Simulation summary

compound & symmetry & case & functional & remark & lowest resonant phonon-scattering frequency, sharp or broad, from the scattering phase shifts [THz] \\
\hline
4H-SiC & #186 & $\mathrm{Ga_{C}}$, polytype: 4H, site: C (hexagonal), charge: -1 e & PBEsol (partly with r²SCAN force constants) + T-matrix & not checked against measurements; the defect's scattering is probably a little low; a charged defect's resonance can depend on the cell's size & 4.7 \\